A Ga atom (neighbours O at 1.80, 1.86 and 1.88 Å; H at 1.64 Å; nearest metal Zn at 2.98 Å; 1.64 Å from the defect) at an O vacancy holding two H (charge +2; as one H on metal and a hydroxyl; the missing O was bonded to 2 Ga and 1 Zn; nearest metals Ga at 1.7 Å, Ga at 1.9 Å, In at 4.0 Å, Ga at 4.0 Å and Zn at 4.2 Å) in low-density amorphous InGaZnO4 (5.24 g/cm³) was studied in LAK on r2SCAN geometries (remark: such values missed their lab check; a learned potential made the glass; the sign means little, as η is near 1), where its ⁷¹Ga QCC (C_Q) equals 13.4 MHz and its electric-field-gradient (EFG) asymmetry η equals 0.92.